Computed values

Formula, Symmetry, System, Theory, Electronic DOS in a window of about ±0.4 eV centered on the Fermi energy [states/eV per atom]
Co7Hf4Ge6, Im-3m, +0.75% isotropic strain within the (110) plane, rev-vdW-DF2, 0.492